First-principles data

Crystal; Symmetry; Theory; Bulk modulus [GPa]
AgCuAl2S4; I-42m; DFT-r2SCAN; 81
Cu3Ga3SnSe8; No. 81; DFT-r2SCAN; 52
Ca2Rh3Si; No. 166; DFT-r2SCAN; 129
K2Ga(CO3)(PO4); P21/m; DFT-r2SCAN; 54